Computed values

HSE gives monoclinic Sr2CdWO6 a calculated lowest direct bandgap of 4.76 eV, a calculated band-gap energy (incl. SOC) of 4.56 eV and a calculated direct gap Eg,dir with spin-orbit coupling included of 4.62 eV.
r²SCAN gives the Y-Zr-Ir-Ga compound Y2ZrIr4Ga3 [P-4m2] a 450 nm reflectance of 51 %, a 550 nm reflectance of 46 %, a 633 nm reflectance of 47 % and a 650 nm reflectance of 47 %.
r²SCAN predicts that CaV2O6·4H2O [P-1] has a V 3d orbital occupancy per atom of 2.9, an occupied V 3d band centre relative to the VBM of -2.94 eV, an O 2p orbital occupancy per atom of 4.9, an occupied O 2p band centre relative to the VBM of -2.51 eV, a H 1s orbital occupancy per atom of 0.4 and an occupied H 1s band centre relative to the VBM of -6.47 eV.
r²SCAN predicts that the La-Ru-Sn compound La12Ru6Sn [Im-3] has an E_form of -0.31 eV/atom.
r²SCAN predicts that the lithium actinium copper oxide LiAc4CuO8 [Cmmm] has a B/G ratio of 2.29, a longitudinal sound velocity of 4.67 km/s, a shear wave velocity of 2.45 km/s, a mean sound speed of 2.74 km/s, a T_Debye of 325 K and a κph,min of 0.84 W/m-K.
r²SCAN gives the Sr-Mg-Ag-Zn compound SrMgAgZn2 [Imm2] an imaginary dielectric function ε2 (interband only) at 0.5 eV of 75, an imaginary dielectric function ε2 (interband only) at 0.75 eV of 43, an imaginary dielectric function ε2 (interband only) at 1 eV of 27, an imaginary dielectric function ε2 (interband only) at 1.25 eV of 23, an imaginary dielectric function ε2 (interband only) at 1.5 eV of 23 and an imaginary dielectric function ε2 (interband only) at 2 eV of 5.6.
r²SCAN gives the Ta-In compound Ta4In [C2/m] a Fermi-level DOS including spin-orbit effects of 0.91 per eV per atom.
r²SCAN gives the palladium platinum germanide PdPt3Ge4 [Pm] a small-sphere absorption in water over the 400–700 nm range of 12 μm²/μm³ and a small-sphere absorption in water over the 700–1350 nm range of 5.8 μm²/μm³.